{"formula": "monoclinic Hf2TiPd4Sb4", "sg": "Pm", "xc": "r2SCAN", "N(EF) [per eV per atom]": 0.17}
{"formula": "monoclinic Y2Pt2Ga3", "sg": "C2/m", "xc": "r2SCAN", "400–700 nm absorption cross section per volume of a sphere in water in the small-particle limit [μm²/μm³]": 19, "700–1350 nm absorption cross section per volume of a sphere in water in the small-particle limit [μm²/μm³]": 5.3}